First-principles data

(111) La3Co4Si4 surface in I-43m / r²SCAN / surface energy: 1.55 J/m²
Ag3Sn2Ge3P6 in I-43m / r²SCAN / electronic permittivity by r2SCAN: 20.71
K4ZrSe4 in P42/nmc / r2SCAN+rVV10 / energy of formation: -1.50 eV per atom
CsGe26Te27 in Fm-3m, no spin / HSEsol / computed band gap: 0.00 eV
Zr2SnC MAX phase in P63/mmc, (0001) surface / RPA, on RPBE's structures / adsorption energy of CO in the RPA: -2.42 eV
B2 PdCu in Pm-3m / PBEsol / mean surface energy of the equilibrium shape: 1.831 J/m² / flatness of the equilibrium shape: 1 / elongation of the equilibrium shape: 1 / sphericity of the equilibrium shape: 0.95 / formation energy of a 5 nm particle: 0.079 eV per atom
HgZnS2 in R3m, (01-15) surface / r²SCAN (remark: may be polar) / surface energy: 0.43 J/m²
(100) Na2Mn2Si2O7 surface in P21/c / r2SCAN+U / adsorption energy of H2O on a metal or metalloid ion: -1.05 eV / adsorption energy of NH3 on a metal or metalloid ion: -0.98 eV / adsorption energy of H2O on a metal or metalloid ion less that of NH3: -0.06 eV